First-principles data

Task: estimate the DD-PBE0 result for an interstitial O2 molecule in amorphous Ga-Zn oxide (Ga:Zn = 2:1) (remark: a learned potential made the glass; not checked against measurements, and a related check on crystals missed).
Answer: standard deviation over sites beside voids of the effective correlation energy U 0.51 eV